Computed values

1. free-standing (-111) slab of monoclinic (P21/c) HfO2 with 5 cation layers, 2 × (O → NH) per face per cell, cell area 44 Å²: r2SCAN+rVV10 (remark: not checked against measurements; sensitive to the arrangement of H) unsigned vacuum potential jump ΔV_vac between opposite faces 0.00 eV, ionisation energy change ΔIE from the bare film (bulk band-edge reference, two-face average) -1.19 eV
2. T-phase (P42/nmc) Hf0.5Zr0.5O2 (112) film with 8 layers of metal ions and vacuum on both sides, 4 H2O adsorbed on each side of the slab per 37 Å² cell, Hf and Zr on alternating planes, indexed to a 3.6 × 3.6 × 5.2 Å bulk cell: r2SCAN on r2SCAN+rVV10 geometries (remark: not checked against measurements; it may have no barrier to the lower form; sensitive to the arrangement of H; only metastable) unsigned vacuum potential jump ΔV_vac between opposite faces 0.00 eV
3. T-phase (P42/nmc) ZrO2 (112) film with 8 layers of metal ions and vacuum on both sides, planes indexed using lattice constants 3.6, 3.6, 5.2 Å, surface oxygen replaced by NH, 1 on each face of the 37 Å² cell: HSE06 on r2SCAN+rVV10 geometries (remark: not checked against measurements; it may have no barrier to the lower form; sensitive to the arrangement of H; only metastable) unsigned vacuum potential jump ΔV_vac between opposite faces 0.02 eV, ionisation energy change ΔIE from the bare film (bulk band-edge reference, two-face average) 0.92 eV
4. free-standing θ-Al2O3(100) slab (C2/m) with 6 cation layers, indices based on a 11.8 × 2.9 × 5.6 Å unit cell, 2×1 supercell, coverage of 2 H2O per 33 Å² on each side: PBEsol on r2SCAN+rVV10 geometries (remark: not checked against measurements; sensitive to the arrangement of H) unsigned vacuum potential jump ΔV_vac between opposite faces 0.00 eV
5. 6-cation-layer unsupported (112) slab of anatase TiO2 (space group I41/amd), 29 Å² surface cell, 3 HF added to each of the top and bottom faces: HSE06 on r2SCAN+rVV10 geometries (remark: not checked against measurements; some molecules are loosely bound and turn easily; sensitive to the arrangement of H) unsigned vacuum potential jump ΔV_vac between opposite faces 0.01 eV, ionisation energy change ΔIE from the bare film (bulk band-edge reference, two-face average) 0.02 eV